{"formula": "low-density a-InGaZnO₄ model with ρ = 5.24 g·cm⁻³", "case": "Zn atom (bonded to 4 O; 2.60 Å from the defect) at interstitial H (charge +1; as a hydroxyl; nearest metals Zn at 2.5 Å, Zn at 2.6 Å, Zn at 2.6 Å, In at 2.7 Å and In at 3.2 Å)", "xc": "LAK on r2SCAN geometries", "remark": "such values missed their lab check; a learned potential made the glass; includes a lasting rearrangement of the glass; the sign means little, as η is near 1", "C_Q(⁶⁷Zn) [MHz]": -11.8}